First-principles data

## C + Cl dissociation channel of the isolated CCl molecule
B2GP-PLYP-D3(BJ)//ωB97X-D3(BJ) results
remark: not checked against measurements
BDE(0 K): 4.03 eV

## gas-phase dissociation AlMe(NiPr2) → AlMe + NiPr2
r2SCAN-D4//ωB97X-D3(BJ) results
remark: not checked against measurements
BDE(0 K): 2.41 eV

## gas-phase dissociation nBuOH → CH3CH2CH2CH2O + H, parent molecule: 1-butanol
CCSD(T)//ωB97X-D3(BJ) results
remark: not checked against measurements
BDE(0 K): 4.43 eV

## gas-phase dissociation PhSH → Ph + SH, parent molecule: benzenethiol
r2SCAN-D4//ωB97X-D3(BJ) results
remark: not checked against measurements
BDE(0 K): 3.53 eV

## H atom loss from gaseous CH<sub>2</sub>FCF<sub>2</sub> to form C<sub>2</sub>HF<sub>3</sub>, parent molecule: 1,1,2-trifluoroethyl radical
ωB97M-V//ωB97X-D3(BJ) results
remark: not checked against measurements
BDE(0 K): 1.80 eV

## dissociation of the gas-phase dimer (CuI)2 into two CuI monomers
B2GP-PLYP-D3(BJ)//ωB97X-D3(BJ) results
remark: not checked against measurements
BDE(0 K): 2.50 eV

## gas-phase dissociation Fe(C2Me2)(CO)3 → Fe(CO)3 + MeC≡CMe, C2Me2: 2-butyne
B2GP-PLYP-D3(BJ)//ωB97X-D3(BJ) results
remark: not checked against measurements; the double hybrid and the other functionals disagree; spin-contaminated
BDE(0 K): 2.92 eV

## Br atom loss from gaseous VOBr to form VO
B2GP-PLYP-D3(BJ)//ωB97X-D3(BJ) results
remark: not checked against measurements
BDE(0 K): 3.85 eV

## gas-phase dissociation GaMeF → GaMe + F
PBE0-D3(BJ)//ωB97X-D3(BJ) results
remark: not checked against measurements
BDE(0 K): 4.01 eV

## the gas-phase dissociation HfCp2Br → HfCp2 + Br
r2SCAN-D4//ωB97X-D3(BJ) results
remark: not checked against measurements; a ground state's spin is unsure
BDE(0 K): 4.79 eV

## gas-phase dissociation Hf(vinyl)Cl3 → HfCl3 + C2H3
r2SCAN-D4//ωB97X-D3(BJ) results
remark: not checked against measurements
BDE(0 K): 3.53 eV

## gas-phase dissociation EtC≡CEt → CH3CH2CCCH2CH2 + H, parent molecule: 3-hexyne
r2SCAN-D4//ωB97X-D3(BJ) results
remark: not checked against measurements
BDE(0 K): 4.10 eV

## gas-phase dissociation SiF(OMe)2 → SiF(OMe) + OCH3
PBE0-D3(BJ)//ωB97X-D3(BJ) results
remark: not checked against measurements
BDE(0 K): 2.76 eV

## the gas-phase dissociation CuCl(PF3) → Cu(PF3) + Cl
r2SCAN-D4//ωB97X-D3(BJ) results
remark: not checked against measurements
BDE(0 K): 5.06 eV

## O atom loss from gaseous GeOBr to form GeBr
ωB97M-V//ωB97X-D3(BJ) results
remark: not checked against measurements
BDE(0 K): 3.97 eV

## gas-phase dissociation AlMe2(CF3) → AlMe2 + CF3
B2GP-PLYP-D3(BJ)//ωB97X-D3(BJ) results
remark: not checked against measurements
BDE(0 K): 3.48 eV

## the gas-phase dissociation SnHBr → SnBr + H
r2SCAN-D4//ωB97X-D3(BJ) results
remark: not checked against measurements
BDE(0 K): 2.44 eV

## gas-phase dissociation BMe(NEtMe) → BMe + NEtMe
PBE0-D3(BJ)//ωB97X-D3(BJ) results
remark: not checked against measurements
BDE(0 K): 4.30 eV

## O atom loss from gaseous ReO<sub>3</sub>(OH) to form ReO<sub>2</sub>(OH)
CCSD(T)//ωB97X-D3(BJ) results
remark: not checked against measurements; some of this molecule's thresholds have a large triples correction
BDE(0 K): 5.84 eV

## Br atom loss from gaseous RhBr<sub>4</sub> to form RhBr<sub>3</sub>
ωB97M-V//ωB97X-D3(BJ) results
remark: not checked against measurements; a ground state's spin is unsure
BDE(0 K): 1.38 eV

## gas-phase dissociation Si(OMe)3(StBu) → Si(OMe)3 + StBu
PBE0-D3(BJ)//ωB97X-D3(BJ) results
remark: not checked against measurements
BDE(0 K): 3.94 eV

## gas-phase dissociation MePO3H2 → CH3P(O)OH + OH, parent molecule: methylphosphonic acid
CCSD(T)//ωB97X-D3(BJ) results
remark: not checked against measurements
BDE(0 K): 5.15 eV

## Cl atom loss from gaseous WHCl to form WH
CCSD(T)//ωB97X-D3(BJ) results
remark: not checked against measurements
BDE(0 K): 4.30 eV

## gas-phase dissociation Ru(EtCp)Et(CO)2 → Ru(EtCp)Et(CO) + CO
ωB97M-V//ωB97X-D3(BJ) results
remark: not checked against measurements
BDE(0 K): 1.37 eV